{"compound": "AlN (aluminum nitride)", "system": "zirconium-for-aluminum substitution complexed with a zirconium-for-aluminum substitution (Zr_Al–Zr_Al), charge -1, spin 1/2, about Cs symmetry, nucleus: Al with 4 N at 1.80 to 1.92 Å, 3.2 Å from the atom with the most spin, mean of 2 alike", "method": "HSE06", "remark": "the isotropic part lacks core polarization", "²⁷Al principal hyperfine constant A_ii (smallest in magnitude) [MHz]": 20.9, "intermediate-magnitude principal component of A(²⁷Al) [MHz]": 21.0, "largest-magnitude principal value of the ²⁷Al hyperfine tensor [MHz]": 25.2}